{"formula": "tin molybdenum oxide Sn2MoO6", "sg": "P4_2/mnm, No. 136", "xc": "r2SCAN+U", "remark": "has imaginary modes", "frequency of the most unstable phonon mode [1/cm]": -230, "maximum phonon frequency [1/cm]": 767}
{"formula": "F6 Ge1 Ni1", "sg": "R-3, No. 148", "xc": "r2SCAN+U", "remark": "without LO-TO splitting", "highest Γ-point phonon frequency [1/cm]": 663}
{"formula": "stannite-type copper magnesium tin sulfide", "xc": "r2SCAN meta-GGA", "centroid of the Cu-projected phonon DOS [1/cm]": 109, "centroid of the Mg-projected phonon DOS [1/cm]": 253, "centroid of the Sn-projected phonon DOS [1/cm]": 141, "centroid of the S-projected phonon DOS [1/cm]": 258}
{"formula": "rubidium mercury sulfide Rb2HgS2", "sg": "Pbcm, No. 57", "xc": "r2SCAN meta-GGA", "Tr(ε∞)/3": 3.50, "average static dielectric constant": 7.3, "average polar phonon energy [meV]": 17, "mean phonon frequency [meV]": 15}
{"formula": "sodium bismuth oxide Na3BiO4", "sg": "P2/c, No. 13", "case": "holes", "xc": "HSE06 + spin-orbit coupling", "Seebeck coefficient S at T = 900 K and doping concentration 1e+18 cm⁻³ [uV/K]": 828, "Seebeck coefficient S at T = 900 K and doping concentration 1e+19 cm⁻³ [uV/K]": 629, "Seebeck coefficient S at T = 900 K and doping concentration 1e+20 cm⁻³ [uV/K]": 432, "Seebeck coefficient S at T = 900 K and doping concentration 1e+21 cm⁻³ [uV/K]": 239}
{"formula": "B1 La3 S6", "sg": "Cmc2_1, No. 36", "case": "300 K", "xc": "r2SCAN meta-GGA", "median free path ℓ of the phonons that carry heat [nm]": 58, "median speed of heat-carrying phonons [km/s]": 2.2, "median lifetime of heat-carrying phonons [ps]": 20}
{"formula": "BiRhO3", "sg": "Pnma", "xc": "r2SCAN meta-GGA", "root-mean-square displacement of Bi along one axis at 0 K [Å]": 0.032, "root-mean-square displacement of Rh along one axis at 0 K [Å]": 0.030, "root-mean-square displacement of O along one axis at 0 K [Å]": 0.059}
{"formula": "Li8GeO6", "sg": "P63cm", "xc": "r2SCAN meta-GGA", "powder d_eff [pm/V]": 0.37, "maximum SHG coefficient d for parallel pump and harmonic polarizations [pm/V]": 0.42, "Miller's delta [pm/V]": 0.068}